{"formula": "decomposition of surface-bound CH₃CH(CH₃)OH to surface-bound CH₃CH(CH₂)OH and H on Mo(110) with 2.7 coadsorbed CH₂CHCH₂ per nm²", "case": "periodic surface cell of 1.12 square nanometres", "xc": "RPBE//rev-vdW-DF2", "energy of the transition state less that on the clean surface, both relative to the gas [eV]": 0.64}
{"formula": "the reaction (CH3)2NNH2* → CH3N(CH2)NH2* + H* on Ru(0001) precovered with 4.9 C2H5 per nm²", "case": "1.02 nm² cell", "xc": "RPBE//rev-vdW-DF2", "remark": "the layer has a lower arrangement that the search missed; the search may have missed a lower arrangement of the layer", "energy of the transition state less that on the clean surface, both relative to the gas [eV]": 1.35}
{"formula": "CO₂* → CO* + O* step on an Ir(211) surface pre-dosed with 9.1 CO per nm²", "case": "periodic surface cell of 1.09 square nanometres", "xc": "optB88-vdW//rev-vdW-DF2", "remark": "the same calculation in rev-vdW-DF2 missed its lab check on clean surfaces' barriers; it binds differently on the clean surface", "energy of the transition state less that on the clean surface, both relative to the gas [eV]": 1.09}
{"formula": "the reaction Rh(EtCp)(chd)* + O* → Rh(cyclo[CH2CHCHCHCHCH])(EtCp)* + OH* on Rh(211) precovered with 7.9 O per nm²", "case": "1.78 nm² cell, chd: 1,3-cyclohexadiene", "xc": "RPBE//rev-vdW-DF2", "remark": "the surface itself rearranges; the layer rearranges into a higher form than its reference, and a lower one may exist; the barrier may be too low, as DFT didn't follow the whole path; the clean surface's cell may differ in width", "energy of the transition state less that on the clean surface, both relative to the gas [eV]": 2.33}
{"formula": "the reaction SiH2I2* → SiH2I* + I* on Si-terminated TaSi2(10-12) precovered with 3.9 N(CH3)2 per nm²", "case": "1.53 nm² cell", "xc": "r²SCAN+rVV10//rev-vdW-DF2", "remark": "the same calculation in rev-vdW-DF2 missed its lab check on clean surfaces' barriers; the layer rearranges into a higher form than its reference, and a lower one may exist; only an estimate, as no saddle converged; it binds differently on the clean surface", "energy of the transition state less that on the clean surface, both relative to the gas [eV]": 1.40}
{"formula": "surface reaction SiH₃Cl_ad → SiH₂Cl_ad + H_ad on Si-terminated CoSi₂(111) in the presence of 5.4 coadsorbed Co per nm²", "case": "periodic surface cell of 1.12 square nanometres", "xc": "r²SCAN+rVV10//rev-vdW-DF2", "remark": "the same calculation in rev-vdW-DF2 missed its lab check on clean surfaces' barriers; may include the slab's own magnetism; it binds differently on the clean surface; DFT didn't follow the whole path; the clean surface's value is doubtful", "energy of the transition state less that on the clean surface, both relative to the gas [eV]": -2.35}
{"formula": "reaction Ru(acac)3* → Ru(acac)2* + acac* on Al-terminated RuAl(100) precovered with 2.5 CH3 per nm²", "case": "1.61 nm² cell, acac: acetylacetonate", "xc": "RPBE//rev-vdW-DF2", "remark": "the clean surface's value is doubtful; DFT didn't follow the whole path", "energy of the transition state less that on the clean surface, both relative to the gas [eV]": -0.31}
{"formula": "surface step Si₃H₈* + F* → SiH₃SiH₂SiH₂* + HF* on Si-terminated tetragonal MoSi₂(112) with 14.5 F per nm² already adsorbed", "case": "periodic surface cell of 1.24 square nanometres", "xc": "rev-vdW-DF2", "remark": "this method missed its lab check on clean surfaces' barriers; the layer has a lower arrangement that the search missed; the barrier may be far too high, as the path may not begin at the reactant's lowest pose; the surface itself rearranges; the layer rearranges into a higher form than its reference, and a lower one may exist; may include a further rebuilding of the surface", "energy of the transition state less that on the clean surface, both relative to the gas [eV]": 1.97}